Relaxed structures from a DFT study of the Ga vacancy at the As core of the Lomer edge dislocation in GaAs (F-43m)

They can include metastable forms and reference structures, such as a clean host or a free molecule. Learned potentials proposed many of the starting structures, and made any amorphous part.

The defect in the dipole's cell (As280Ga279, charge -3), relaxed in r2SCAN:
559
Lattice="19.9079 -20.1493 -2.0116 19.9108 20.1493 1.9971 0 0 16.0337" pbc="T T T"
Ga 19.966 -17.995 -0.007
As 22.06 -16.557 -0.008
As 18.096 -16.495 -0.007
Ga 24.447 -12.273 -0.009
Ga 20.454 -12.242 -0.008
Ga 16.549 -12.149 -0.006
Ga 12.631 -11.993 -0.005
As 26.517 -10.876 -0.007
As 18.535 -10.757 -0.006
As 22.463 -10.805 -0.008
As 10.615 -10.684 -0.004
As 14.638 -10.687 -0.006
Ga 8.632 -6.682 -0.003
Ga 12.598 -6.681 -0.005
Ga 16.501 -6.568 -0.006
Ga 20.378 -6.473 -0.008
Ga 24.415 -6.447 -0.006
Ga 28.585 -6.327 -0.022
Ga 32.465 -6.326 -0.024
As 10.615 -5.369 -0.004
As 6.727 -5.229 -0.003
As 14.503 -5.23 -0.005
As 18.354 -5.039 -0.007
As 22.322 -5.027 -0.005
As 26.382 -4.971 0.013
As 34.668 -4.971 0.01
Ga 9.399 -1.242 -0.005
Ga 11.832 -1.243 -0.004
Ga 5.563 -0.82 -0.002
Ga 15.668 -0.819 -0.007
Ga 1.556 -0.736 -0.001
Ga 19.676 -0.736 -0.007
Ga 23.708 -0.692 -0.003
Ga 37.343 -0.691 -0.009
Ga 27.733 -0.653 0.062
Ga 33.319 -0.651 0.058
As 30.524 -4.783 0.219
As 19.578 -19.394 1.998
Ga 18.307 -15.088 1.998
Ga 22.272 -15.134 1.996
As 20.341 -13.664 1.997
As 24.356 -13.731 1.995
As 16.476 -13.526 1.998
Ga 18.538 -9.362 1.998
Ga 22.475 -9.354 1.996
Ga 26.533 -9.367 1.994
Ga 30.525 -9.367 1.993
Ga 10.615 -9.342 2
Ga 14.629 -9.341 1.999
As 8.605 -8.024 2.001
As 12.624 -8.024 1.999
As 16.579 -7.939 1.998
As 20.475 -7.9 1.997
As 24.477 -7.92 1.995
As 28.518 -7.855 1.994
Ga 10.615 -4.035 2
Ga 6.848 -3.867 2.001
Ga 14.384 -3.867 1.999
Ga 18.147 -3.624 1.997
Ga 22.104 -3.588 1.996
Ga 26.21 -3.448 1.995
Ga 34.841 -3.447 1.991
As 8.793 -2.517 2
As 12.438 -2.518 2
As 5.132 -2.213 2.002
As 16.098 -2.212 1.998
As 20.022 -2.142 1.997
As 24.005 -2.111 1.996
As 37.046 -2.11 1.99
As 28.18 -2.03 1.995
As 32.87 -2.028 1.991
Ga 8.193 1.915 2.002
Ga 13.039 1.916 1.999
Ga 4.068 2.105 2.003
Ga 17.164 2.106 1.997
Ga 21.174 2.154 1.997
Ga 25.099 2.215 1.996
Ga 35.954 2.216 1.99
Ga 28.798 2.646 1.994
Ga 32.254 2.647 1.992
As 10.616 3.113 2.001
As 6.252 3.473 2.002
As 14.98 3.472 1.999
As 19.08 3.592 1.998
As 23.045 3.653 1.997
As 26.774 3.915 1.994
As 34.278 3.916 1.992
As 30.525 4.257 1.993
Ga 8.609 7.734 2
Ga 12.625 7.734 1.999
Ga 16.694 7.876 1.999
Ga 20.688 7.907 1.997
Ga 24.592 8 1.995
Ga 28.51 8.156 1.994
As 10.617 9.253 2.003
As 14.624 9.273 2.002
As 18.678 9.343 1.999
As 22.606 9.392 1.995
As 26.503 9.462 1.995
Ga 24.641 13.582 1.994
Ga 16.727 13.702 2.002
Ga 20.764 13.676 1.997
As 18.82 15.123 2
As 22.787 15.109 1.997
As 30.525 -4.782 3.766
Ga 27.731 -0.652 3.927
Ga 33.319 -0.651 3.924
Ga 19.963 -17.998 4.002
As 22.057 -16.558 4.001
As 18.092 -16.497 4.006
Ga 24.447 -12.273 3.999
Ga 20.453 -12.242 4.002
Ga 16.548 -12.149 4.002
Ga 12.631 -11.993 4.003
As 26.517 -10.876 3.996
As 18.534 -10.757 4.002
As 22.463 -10.805 3.999
As 10.615 -10.683 4.004
As 14.637 -10.687 4.003
Ga 8.632 -6.682 4.005
Ga 12.598 -6.681 4.003
Ga 16.501 -6.568 4.003
Ga 20.377 -6.472 4.001
Ga 24.415 -6.446 3.995
Ga 28.586 -6.326 4.01
Ga 32.465 -6.326 4.007
As 10.615 -5.369 4.004
As 6.727 -5.229 4.005
As 14.503 -5.23 4.004
As 18.354 -5.039 4.001
As 22.322 -5.026 3.997
As 26.382 -4.971 3.976
As 34.668 -4.97 3.972
Ga 9.4 -1.242 4.004
Ga 11.832 -1.243 4.005
Ga 5.563 -0.819 4.007
Ga 15.667 -0.819 4.002
Ga 1.556 -0.736 4.008
Ga 19.676 -0.736 4.002
Ga 23.708 -0.692 3.995
Ga 37.343 -0.691 3.99
As 7.76 0.531 4.006
As 13.471 0.532 4.003
As 3.693 0.701 4.008
As 17.538 0.701 4.002
As 21.562 0.755 4.002
As 25.576 0.849 4.008
As 35.476 0.851 4.002
As 29.274 1.295 3.992
As 31.778 1.297 3.991
Ga 10.616 4.645 4.005
Ga 6.414 4.919 4.006
Ga 14.819 4.919 4.003
Ga 18.869 5.016 4.002
Ga 22.835 5.06 4.002
Ga 26.679 5.287 3.996
Ga 34.373 5.288 3.994
Ga 30.526 5.555 3.994
As 8.586 6.223 4.005
As 12.646 6.222 4.004
As 16.784 6.418 4.003
As 20.8 6.485 4.002
As 24.664 6.623 3.999
As 28.517 6.823 3.998
As 32.535 6.824 3.996
Ga 14.609 10.782 4.003
Ga 18.667 10.795 4.002
Ga 22.603 10.788 4
Ga 26.512 10.808 3.999
As 16.665 12.229 4.003
As 20.665 12.249 4.001
As 24.562 12.211 3.999
As 12.623 12.295 4.004
Ga 22.994 16.525 4
Ga 19.039 16.561 4.002
As 21.12 18.008 4
Ga 30.525 -3.495 5.869
As 19.556 -19.401 6.004
Ga 18.303 -15.091 6.009
Ga 22.268 -15.136 6.005
As 20.338 -13.665 6.007
As 24.353 -13.732 6.003
As 16.475 -13.526 6.007
Ga 18.537 -9.362 6.006
Ga 22.471 -9.357 6.003
Ga 26.517 -9.387 6.005
Ga 30.525 -9.389 6.005
Ga 10.615 -9.341 6.008
Ga 14.628 -9.341 6.007
As 8.606 -8.024 6.01
As 12.624 -8.023 6.008
As 16.579 -7.938 6.007
As 20.474 -7.9 6.005
As 24.473 -7.923 5.998
As 28.509 -7.88 5.992
Ga 10.615 -4.034 6.008
Ga 6.844 -3.866 6.009
Ga 14.388 -3.866 6.008
Ga 18.161 -3.624 6.005
Ga 22.137 -3.591 5.998
Ga 26.242 -3.524 5.975
Ga 34.809 -3.524 5.973
As 8.791 -2.517 6.008
As 12.44 -2.519 6.009
As 5.123 -2.214 6.01
As 16.107 -2.214 6.005
As 20.044 -2.145 6.004
As 24.058 -2.116 5.997
As 36.992 -2.115 5.991
As 28.221 -2.026 5.962
As 32.83 -2.025 5.959
Ga 8.191 1.915 6.011
Ga 13.04 1.915 6.008
Ga 4.065 2.104 6.012
Ga 17.167 2.105 6.006
Ga 21.178 2.151 6.006
Ga 25.103 2.212 6.007
Ga 35.949 2.214 6.001
Ga 28.794 2.651 5.978
Ga 32.257 2.651 5.978
As 10.616 3.112 6.009
As 6.25 3.472 6.01
As 14.982 3.472 6.007
As 19.084 3.591 6.007
As 23.049 3.651 6.01
As 26.772 3.918 6.002
As 34.28 3.919 6
As 30.525 4.257 5.998
Ga 8.609 7.734 6.01
Ga 12.625 7.734 6.009
Ga 16.694 7.876 6.007
Ga 20.688 7.907 6.006
Ga 24.593 7.999 6.003
Ga 28.51 8.156 6.001
As 10.617 9.253 6.006
As 14.624 9.274 6.005
As 18.678 9.343 6.006
As 22.607 9.392 6.004
As 26.503 9.462 6.003
Ga 24.641 13.582 6.003
Ga 16.727 13.703 6.003
Ga 20.763 13.677 6.005
As 18.819 15.123 6.002
As 22.787 15.11 6.004
Ga 19.952 -18.003 8.009
As 22.048 -16.563 8.007
As 18.076 -16.51 8.009
Ga 24.441 -12.28 8.009
Ga 20.452 -12.242 8.009
Ga 16.546 -12.149 8.011
Ga 12.63 -11.992 8.012
As 26.513 -10.885 8.007
As 18.533 -10.757 8.011
As 22.462 -10.806 8.007
As 10.615 -10.682 8.013
As 14.636 -10.687 8.011
Ga 8.631 -6.681 8.014
Ga 12.599 -6.68 8.012
Ga 16.502 -6.567 8.011
Ga 20.378 -6.473 8.008
Ga 24.397 -6.464 8.003
Ga 28.485 -6.388 7.997
Ga 32.565 -6.388 7.995
As 10.615 -5.368 8.013
As 6.726 -5.229 8.014
As 14.505 -5.229 8.012
As 18.357 -5.039 8.009
As 22.325 -5.025 8.006
As 26.368 -4.974 7.997
As 34.682 -4.974 7.994
As 30.525 -4.857 7.986
Ga 9.399 -1.241 8.013
Ga 11.833 -1.242 8.013
Ga 5.555 -0.821 8.015
Ga 15.676 -0.821 8.01
Ga 1.539 -0.74 8.015
Ga 19.692 -0.74 8.008
Ga 23.736 -0.703 8.002
Ga 27.83 -0.659 7.977
Ga 33.22 -0.659 7.974
Ga 37.315 -0.703 7.996
As 7.754 0.529 8.014
As 13.476 0.529 8.011
As 3.682 0.697 8.015
As 17.549 0.698 8.009
As 21.583 0.748 8.008
As 25.623 0.82 8.004
As 35.429 0.82 7.998
As 29.28 1.327 7.999
As 31.771 1.327 7.998
Ga 10.616 4.641 8.014
Ga 6.411 4.917 8.015
Ga 14.822 4.916 8.012
Ga 18.873 5.014 8.011
Ga 22.838 5.058 8.013
Ga 26.681 5.289 8.004
Ga 34.37 5.29 8.002
Ga 30.526 5.553 8.002
As 8.585 6.219 8.012
As 12.648 6.218 8.011
As 16.787 6.417 8.01
As 20.803 6.483 8.012
As 24.666 6.623 8.008
As 28.519 6.824 8.007
As 32.533 6.824 8.005
Ga 14.624 10.763 8.014
Ga 18.67 10.792 8.01
Ga 22.605 10.788 8.008
Ga 26.513 10.808 8.008
As 16.668 12.226 8.006
As 20.667 12.249 8.009
As 24.563 12.211 8.008
As 12.632 12.27 8.002
Ga 22.98 16.525 8.008
Ga 19.005 16.558 8.004
As 21.097 18.004 8.007
As 19.556 -19.401 10.014
Ga 18.302 -15.091 10.009
Ga 22.266 -15.139 10.011
As 20.337 -13.667 10.011
As 24.351 -13.737 10.011
As 16.474 -13.527 10.015
Ga 18.537 -9.362 10.014
Ga 22.468 -9.36 10.012
Ga 26.511 -9.391 10.011
Ga 30.525 -9.401 10.01
Ga 10.615 -9.341 10.017
Ga 14.628 -9.34 10.015
As 8.606 -8.024 10.018
As 12.624 -8.023 10.016
As 16.579 -7.938 10.015
As 20.475 -7.899 10.013
As 24.472 -7.924 10.012
As 28.513 -7.877 10.01
Ga 10.615 -4.034 10.017
Ga 6.842 -3.866 10.018
Ga 14.389 -3.866 10.016
Ga 18.165 -3.624 10.014
Ga 22.142 -3.595 10.013
Ga 26.239 -3.532 10.011
Ga 34.812 -3.533 10.008
Ga 30.525 -3.397 10.01
As 8.791 -2.517 10.017
As 12.44 -2.518 10.017
As 5.12 -2.215 10.019
As 16.11 -2.214 10.015
As 20.051 -2.147 10.014
As 24.067 -2.117 10.012
As 36.983 -2.117 10.007
As 28.229 -2.028 10.011
As 32.821 -2.028 10.009
Ga 8.188 1.912 10.018
Ga 13.044 1.912 10.015
Ga 4.058 2.101 10.02
Ga 17.174 2.101 10.014
Ga 21.188 2.146 10.013
Ga 25.127 2.193 10.013
Ga 35.925 2.193 10.007
Ga 28.792 2.656 10.01
Ga 32.259 2.655 10.009
As 10.616 3.108 10.016
As 6.245 3.469 10.018
As 14.986 3.468 10.015
As 19.092 3.587 10.013
As 23.064 3.639 10.013
As 26.771 3.92 10.011
As 34.279 3.92 10.009
As 30.526 4.258 10.01
Ga 8.605 7.724 10.019
Ga 12.628 7.724 10.018
Ga 16.7 7.869 10.016
Ga 20.689 7.907 10.014
Ga 24.594 8 10.012
Ga 28.511 8.157 10.011
As 10.617 9.242 10.016
As 14.628 9.264 10.016
As 18.679 9.342 10.014
As 22.608 9.392 10.012
As 26.504 9.462 10.012
Ga 24.64 13.583 10.012
Ga 16.745 13.685 10.011
Ga 20.763 13.676 10.013
As 18.816 15.124 10.011
As 22.784 15.11 10.012
Ga 19.961 -17.999 12.017
As 22.055 -16.56 12.016
As 18.091 -16.498 12.012
Ga 24.441 -12.28 12.014
Ga 20.451 -12.244 12.016
Ga 16.548 -12.15 12.019
Ga 12.631 -11.993 12.021
As 26.513 -10.886 12.014
As 18.533 -10.758 12.018
As 22.461 -10.807 12.016
As 10.615 -10.684 12.021
As 14.637 -10.687 12.019
Ga 8.631 -6.681 12.022
Ga 12.599 -6.68 12.02
Ga 16.502 -6.567 12.019
Ga 20.378 -6.473 12.018
Ga 24.397 -6.464 12.02
Ga 28.485 -6.388 12.024
Ga 32.565 -6.388 12.023
As 10.615 -5.368 12.021
As 6.726 -5.229 12.022
As 14.505 -5.229 12.02
As 18.357 -5.039 12.019
As 22.325 -5.025 12.02
As 26.368 -4.974 12.025
As 34.682 -4.974 12.022
As 30.525 -4.858 12.033
Ga 9.399 -1.242 12.021
Ga 11.833 -1.242 12.021
Ga 5.554 -0.821 12.024
Ga 15.676 -0.821 12.019
Ga 1.539 -0.741 12.025
Ga 19.692 -0.74 12.019
Ga 23.736 -0.703 12.023
Ga 27.831 -0.659 12.046
Ga 33.221 -0.659 12.043
Ga 37.315 -0.703 12.018
As 7.754 0.529 12.023
As 13.477 0.529 12.02
As 3.681 0.697 12.024
As 17.549 0.698 12.018
As 21.583 0.748 12.018
As 25.623 0.819 12.022
As 35.429 0.82 12.016
As 29.28 1.327 12.022
As 31.771 1.327 12.02
Ga 10.616 4.637 12.021
Ga 6.409 4.913 12.022
Ga 14.823 4.913 12.019
Ga 18.875 5.011 12.017
Ga 22.839 5.057 12.013
Ga 26.682 5.289 12.018
Ga 34.37 5.289 12.015
Ga 30.526 5.553 12.017
As 8.584 6.213 12.021
As 12.649 6.213 12.02
As 16.789 6.412 12.018
As 20.804 6.482 12.015
As 24.666 6.622 12.016
As 28.519 6.824 12.015
As 32.533 6.824 12.013
Ga 14.63 10.758 12.02
Ga 18.673 10.788 12.019
Ga 22.605 10.788 12.016
Ga 26.513 10.808 12.016
As 16.669 12.224 12.019
As 20.666 12.25 12.018
As 24.562 12.212 12.016
As 12.629 12.272 12.02
Ga 22.976 16.525 12.017
Ga 19 16.554 12.018
As 21.091 18.003 12.017
As 19.578 -19.394 14.021
Ga 18.306 -15.088 14.02
Ga 22.27 -15.135 14.02
As 20.341 -13.664 14.021
As 24.355 -13.732 14.021
As 16.476 -13.526 14.023
Ga 18.537 -9.362 14.022
Ga 22.471 -9.358 14.021
Ga 26.517 -9.387 14.016
Ga 30.525 -9.389 14.014
Ga 10.615 -9.342 14.025
Ga 14.629 -9.341 14.023
As 8.606 -8.025 14.026
As 12.624 -8.024 14.024
As 16.579 -7.939 14.023
As 20.474 -7.901 14.022
As 24.473 -7.924 14.025
As 28.509 -7.88 14.029
Ga 10.615 -4.034 14.026
Ga 6.843 -3.866 14.026
Ga 14.388 -3.866 14.025
Ga 18.162 -3.624 14.023
Ga 22.137 -3.592 14.027
Ga 26.242 -3.524 14.047
Ga 34.81 -3.524 14.044
As 8.791 -2.517 14.025
As 12.44 -2.518 14.025
As 5.123 -2.214 14.028
As 16.108 -2.214 14.024
As 20.045 -2.145 14.024
As 24.058 -2.116 14.028
As 36.992 -2.115 14.023
Ga 8.19 1.913 14.026
Ga 13.041 1.913 14.024
Ga 4.064 2.103 14.028
Ga 17.168 2.103 14.022
Ga 21.179 2.15 14.021
Ga 25.103 2.212 14.019
Ga 35.949 2.213 14.013
Ga 28.794 2.651 14.043
Ga 32.257 2.651 14.041
As 10.616 3.109 14.025
As 6.249 3.47 14.027
As 14.983 3.47 14.024
As 19.085 3.589 14.022
As 23.049 3.651 14.017
As 26.771 3.918 14.02
As 34.279 3.919 14.018
As 30.526 4.257 14.022
Ga 8.605 7.723 14.024
Ga 12.628 7.723 14.023
Ga 16.7 7.869 14.021
Ga 20.69 7.905 14.021
Ga 24.593 7.999 14.02
Ga 28.511 8.156 14.02
As 10.617 9.242 14.026
As 14.628 9.264 14.023
As 18.68 9.341 14.023
As 22.608 9.392 14.02
As 26.503 9.462 14.019
Ga 24.64 13.582 14.02
Ga 16.745 13.685 14.028
Ga 20.763 13.676 14.023
As 18.816 15.124 14.025
As 22.784 15.11 14.022
Ga 30.526 -3.496 14.15
As 28.221 -2.026 14.06
As 32.83 -2.026 14.058
As 7.759 0.531 16.031
As 13.471 0.531 16.029
As 3.693 0.701 16.033
As 17.538 0.701 16.026
As 21.562 0.755 16.025
As 25.577 0.849 16.018
As 35.476 0.851 16.012
As 29.274 1.296 16.029
As 31.778 1.297 16.028
Ga 10.616 4.642 16.029
Ga 6.412 4.917 16.031
Ga 14.82 4.916 16.028
Ga 18.87 5.014 16.026
Ga 22.835 5.06 16.024
Ga 26.679 5.287 16.026
Ga 34.373 5.288 16.023
Ga 30.526 5.555 16.025
As 8.585 6.219 16.031
As 12.647 6.219 16.03
As 16.785 6.417 16.028
As 20.8 6.484 16.025
As 24.665 6.623 16.024
As 28.517 6.823 16.023
As 32.535 6.824 16.022
Ga 14.624 10.762 16.026
Ga 18.671 10.791 16.028
Ga 22.605 10.787 16.024
Ga 26.512 10.807 16.024
As 16.668 12.225 16.033
As 20.667 12.248 16.026
As 24.562 12.211 16.024
As 12.632 12.27 16.039
Ga 22.98 16.525 16.026
Ga 19.005 16.558 16.033
As 21.097 18.004 16.027
